Calculated properties

ordered Cs₀.₅Rb₀.₅BiS₂ [C2, No. 5], +3.6% [100]/[010] shear strain / hybrid DFT (HSE06) / theoretical band gap: 2.63 eV